Calculated properties

Q: What does r2SCAN+rVV10 give for a SnS2/PtTeS van der Waals heterostructure?
A: The interfacial binding energy (E_b) is 13.6 meV/Å², the interlayer separation is 3.30 Å and the interface dipole (ID) is -0.130 eV.

Q: What does r2SCAN+rVV10 give for a Mg(OH)2/GaS van der Waals heterostructure?
A: The interfacial binding energy (E_b) is 12.7 meV/Å², the interlayer separation is 2.46 Å and the interface dipole (ID) is -0.0898 eV.

Task: estimate the r2SCAN+rVV10 result for a PtSeTe/SnSe2 van der Waals heterostructure (remark: unreliable, as it has next to no gap).
Answer: interfacial binding energy (E_b) 13.8 meV/Å², interlayer separation 3.62 Å and interface dipole (ID) -0.330 eV

Q: What does r2SCAN+rVV10 give for GaS on GeH?
A: The interfacial binding energy (E_b) is 8.31 meV/Å², the interlayer separation is 2.75 Å and the interface dipole (ID) is -0.0271 eV.

Q: What does r2SCAN+rVV10 give for a WSe2/MoSeTe van der Waals heterostructure?
A: The interfacial binding energy (E_b) is 17.4 meV/Å², the interlayer separation is 3.75 Å and the interface dipole (ID) is 0.0484 eV.

Task: estimate the r2SCAN+rVV10 result for GeS on HfS2.
Answer: interfacial binding energy (E_b) 16.2 meV/Å², interlayer separation 3.21 Å and interface dipole (ID) -0.154 eV

Q: What does r2SCAN+rVV10 give for a BiOCl/PtS2 van der Waals heterostructure?
A: The interfacial binding energy (E_b) is 12.8 meV/Å², the interlayer separation is 3.32 Å and the interface dipole (ID) is -0.0879 eV.

Q: What does r2SCAN+rVV10 give for a PtTe2/HfS3 van der Waals heterostructure (remark: unreliable, as it has next to no gap)?
A: The interfacial binding energy (E_b) is 16.5 meV/Å², the interlayer separation is 3.54 Å and the interface dipole (ID) is -0.0748 eV.

Q: What does r2SCAN+rVV10 give for ZrNBr on SiH?
A: The interfacial binding energy (E_b) is 8.64 meV/Å², the interlayer separation is 2.78 Å and the interface dipole (ID) is -0.0264 eV.

Task: estimate the r2SCAN+rVV10 result for a SrFI/In2Se3-oct van der Waals heterostructure.
Answer: interfacial binding energy (E_b) 10.0 meV/Å², interlayer separation 3.71 Å and interface dipole (ID) -0.0929 eV

Q: What does r2SCAN+rVV10 give for a MoS2/In2Se3-tet van der Waals heterostructure?
A: The interfacial binding energy (E_b) is 14.6 meV/Å², the interlayer separation is 3.45 Å and the interface dipole (ID) is 0.0379 eV.

Task: estimate the r2SCAN+rVV10 result for a MoxW1−xS2 (x = 0.75)/HfS2 van der Waals heterostructure.
Answer: interfacial binding energy (E_b) 15.9 meV/Å², interlayer separation 3.32 Å and interface dipole (ID) -0.0271 eV

Task: estimate the r2SCAN+rVV10 result for MgCl2 on SnSe.
Answer: interfacial binding energy (E_b) 11.5 meV/Å², interlayer separation 3.59 Å and interface dipole (ID) -0.142 eV

Q: What does r2SCAN+rVV10 give for a MgAl2S4/ZrS3 van der Waals heterostructure?
A: The interfacial binding energy (E_b) is 14.2 meV/Å², the interlayer separation is 3.42 Å and the interface dipole (ID) is -0.0342 eV.

Q: What does r2SCAN+rVV10 give for CF on GaSe?
A: The interfacial binding energy (E_b) is 12.7 meV/Å² and the interlayer separation is 3.14 Å.

Q: What does r2SCAN+rVV10 give for a PdS2/BiOBr van der Waals heterostructure?
A: The interfacial binding energy (E_b) is 12.6 meV/Å², the interlayer separation is 3.30 Å and the interface dipole (ID) is 0.0497 eV.

Q: What does r2SCAN+rVV10 give for a MoxW1−xTe2 (x = 0.75)/PtSTe van der Waals heterostructure?
A: The interfacial binding energy (E_b) is 15.8 meV/Å², the interlayer separation is 3.90 Å and the interface dipole (ID) is -0.0530 eV.

Task: estimate the r2SCAN+rVV10 result for a MoTeSe/MoxW1−xS2 (x = 0.25) van der Waals heterostructure.
Answer: interfacial binding energy (E_b) 17.6 meV/Å², interlayer separation 3.47 Å and interface dipole (ID) 0.0177 eV

Task: estimate the r2SCAN+rVV10 result for a PtTeSe/MoTeSe van der Waals heterostructure.
Answer: interfacial binding energy (E_b) 16.4 meV/Å², interlayer separation 3.43 Å and interface dipole (ID) 0.0905 eV

Q: What does r2SCAN+rVV10 give for a ScOBr/Cu2WS4 van der Waals heterostructure?
A: The interfacial binding energy (E_b) is 9.59 meV/Å², the interlayer separation is 3.40 Å and the interface dipole (ID) is -0.0208 eV.

Q: What does r2SCAN+rVV10 give for YOI on InSe?
A: The interfacial binding energy (E_b) is 10.7 meV/Å², the interlayer separation is 3.71 Å and the interface dipole (ID) is -0.0760 eV.

Task: estimate the r2SCAN+rVV10 result for a PtSeTe/PdSe2 van der Waals heterostructure.
Answer: interfacial binding energy (E_b) 15.9 meV/Å², interlayer separation 3.42 Å and interface dipole (ID) -0.128 eV

Q: What does r2SCAN+rVV10 give for a GaS/MoSe2 van der Waals heterostructure?
A: The interfacial binding energy (E_b) is 14.7 meV/Å², the interlayer separation is 3.51 Å and the interface dipole (ID) is -0.0411 eV.

Task: estimate the r2SCAN+rVV10 result for a MoxW1−xSe2 (x = 0.75)/HfSSe van der Waals heterostructure.
Answer: interfacial binding energy (E_b) 15.7 meV/Å², interlayer separation 3.52 Å and interface dipole (ID) -0.0533 eV